Q: What does r2SCAN+rVV10 give for the reaction C3H9Si* + H2 → C3H10Si + H* at a full inhibitor layer of hexamethyldisilazane (bound by SiMe3(NHSiMe3) + H* → SiC3H9* + SiC3H11N; 2.8 per nm²) on a-SiO2 (4.1 OH/nm²) (1.45 nm² periodic slab model) (remark: this method missed its lab check on layers' densities and losses; one patch of a glass that a learned potential made; the slab has a lower form)?
A: The activation barrier relative to the adsorbed state is 2.48 eV, the transition-state energy referenced to the reactants at infinite separation is 2.46 eV, the energy change of reaction from isolated reactants to adsorbed products is 0.84 eV, the E(separated products) − E(separated reactants) is 1.23 eV and the energy cost of desorbing the volatile by-product is 0.39 eV.

Q: What does RPBE//r2SCAN+rVV10 give for the reaction Si2H6(g) → SiH3* + SiH3* (dissociative adsorption; the two halves go to the two atoms of one dimer) at whichever two nearby dimer atoms give the lowest path (bare Si and bare Si) on biaxially strained (+1.5%) clean Si(001)-(2×1) (2.44 nm² simulation cell) (remark: r2SCAN+rVV10 missed its lab check on barriers; a lower path may exist)?
A: The Ea from the adsorbed state is 0.63 eV, the apparent barrier referenced to separated reactants is 0.67 eV, the barrier for the reverse reaction is 2.50 eV and the energetic span δE, max(Ej − Ei) with state j after state i is 0.67 eV.